When chalcopyrite cadmium tin arsenide in I-42d is calculated with r2SCAN with spin-orbit coupling, the signed inversion gap at the r2SCAN level (positive if normal, negative if inverted) is -0.08 eV. When silver selenide in P63/mmc is calculated with r2SCAN with spin-orbit coupling, the signed inversion gap at the r2SCAN level (positive if normal, negative if inverted) is -1.43 eV. We ran r2SCAN with spin-orbit coupling on lanthanum rhodium arsenide (La2RhAs) in R-3m and found that its signed inversion gap at the r2SCAN level (positive if normal, negative if inverted) is 0.18 eV. We ran r2SCAN with spin-orbit coupling on bismuth monobromide in Cmcm and found that its signed inversion gap at the r2SCAN level (positive if normal, negative if inverted) is -0.94 eV. We ran r2SCAN with spin-orbit coupling on Pb2SbCl in P63/mmc and found that its signed inversion gap at the r2SCAN level (positive if normal, negative if inverted) is -0.98 eV. When strontium bismuth telluride (SrBi2Te4) in R-3m is calculated with r2SCAN with spin-orbit coupling, the signed inversion gap at the r2SCAN level (positive if normal, negative if inverted) is 0.01 eV. We ran r2SCAN with spin-orbit coupling on TlSe-type InGaSe2 and found that its signed inversion gap at the r2SCAN level (positive if normal, negative if inverted) is 1.38 eV. We ran r2SCAN with spin-orbit coupling on intermetallic NbNiTl in F-43m and found that its signed inversion gap at the r2SCAN level (positive if normal, negative if inverted) is 0.06 eV. We ran r2SCAN with spin-orbit coupling on sodium copper telluride (NaCuTe) in P4/nmm and found that its signed inversion gap at the r2SCAN level (positive if normal, negative if inverted) is 1.13 eV. When SrPb2Bi2 in P-3m1 is calculated with r2SCAN with spin-orbit coupling, the signed inversion gap at the r2SCAN level (positive if normal, negative if inverted) is -0.82 eV. We ran r2SCAN with spin-orbit coupling on SrBi2Po4 in R-3m and found that its signed inversion gap at the r2SCAN level (positive if normal, negative if inverted) is -0.66 eV. We ran r2SCAN with spin-orbit coupling on intermetallic CaHgPb in P63mc and found that its signed inversion gap at the r2SCAN level (positive if normal, negative if inverted) is -1.95 eV.